* S at the Σ11 (113)[1-10] symmetric tilt grain boundary in fcc Ir, one solute atom per 0.86 nm²: DFT (r2SCAN) (remark: this method missed its lab check) solute segregation energy to the lowest-energy site from a substitutional site in bulk Ir (negative if bound) -0.90 eV